{"compound": "Ca4SnP", "space_group": "P4/mmm, #123", "method": "TM", "DOS near E_F (about ±0.4 eV) [states/eV per atom]": 0.383}
{"compound": "GaAl4P4As", "space_group": "Imm2, #44", "system": "(100) face, 7.8 Å thick", "method": "N12-SX", "ionization potential (IP) [eV]": 6.0}
{"compound": "Gd2Zr2O7", "space_group": "Fd-3m", "system": "P substituting for O (next to 4 Gd), 1 in 28", "method": "optPBE-vdW", "total spin moment per cell [μ_B]": 57, "largest local spin magnetic moment μ_spin [μ_B]": 6.785}
{"compound": "Mg5Rh4Pt", "space_group": "P4/mmm, #123", "method": "PET-MAD-S 1.6 (machine-learned potential)", "bulk modulus B_0 [GPa]": 114}
{"compound": "Ba5Zn6", "space_group": "P-6m2", "method": "LDA", "DOS near E_F (about ±0.4 eV) [states/eV per atom]": 0.836}
{"compound": "ScPd2Ga", "space_group": "Fm-3m", "system": "(110) surface, 11.1 Å film", "method": "PBEsol", "vacuum work function [eV]": 4.0}
{"compound": "Pt5S4Se3Te3", "space_group": "P1, #1", "system": "neutral Pt vacancy (V_Pt) (next to 2 S, 2 Se and 2 Te), supercell size: 30 atoms", "method": "rMS-RPBEl", "remark": "doubtful: the cell, or its vacuum, may be too small for this result", "DOS near E_F (about ±0.4 eV) [states/eV per atom]": 0.220}
{"compound": "CoNi5", "space_group": "P4/mmm, #123", "system": "(110) face, 3.5 Å thick", "method": "HSE06", "remark": "doubtful: the run may have ended in a false, metastable or unconverged electronic or spin state", "vacuum work function [eV]": 4.7}
{"compound": "LaH2Cl", "system": "neutral Cl vacancy in a sheet, 72-atom cell", "method": "HSE12s", "remark": "doubtful", "ionization potential (IP) [eV]": 4.5}
{"compound": "ZrMoSe4", "system": "Bi substituting for Se (next to 2 Mo and 1 Zr) in a sheet, 1 in 24", "method": "MS-B86bl", "remark": "doubtful: a missing or small moment may come from starting with too little spin, or none", "vacuum work function [eV]": 5.5}
{"compound": "In2AlP3", "space_group": "C222, #21", "system": "neutral P vacancy (V_P) (next to 1 Al and 3 In), supercell size: 24 atoms", "method": "optB88-vdW", "remark": "doubtful", "total spin moment per cell [μ_B]": 0.357, "largest local spin magnetic moment μ_spin [μ_B]": 0.082}
{"compound": "Sc5Sb4S", "space_group": "I4/mmm, #139", "system": "(001) face, 14.2 Å thick", "method": "optB88-vdW", "DOS near E_F (about ±0.2 eV) [states/eV per atom]": 0.283}
{"compound": "Cu2CdGeSe4", "space_group": "Pc, #7", "system": "Li-for-Cd substitution (Li_Cd), site fraction 1/4", "method": "r²SCAN", "unit-cell parameter a [Å]": 6.622, "cell length b [Å]": 6.963, "c-axis lattice parameter [Å]": 10.30, "mean dopant–neighbour distance over the 4 closest atoms [Å]": 2.531, "relative variation of the volume per atom [%]": -1.470}
{"compound": "CaMnIrO4", "space_group": "P2/m, #10", "method": "SevenNet-0 (machine-learned potential)", "atomic volume [Å^3/atom]": 14}
{"compound": "Sc2Rh5AlB2", "space_group": "P4/mbm", "system": "neutral Rh-on-Al antisite, 40-atom cell, from the pure elements", "method": "LAK", "remark": "doubtful: it includes the strain energy of another functional's geometry", "formation enthalpy [eV]": 3.4}
{"compound": "Rb2LiCoCl6", "space_group": "P-3m1", "method": "r2SCAN+rVV10", "remark": "doubtful", "effective mass of electrons [m₀]": 1.98}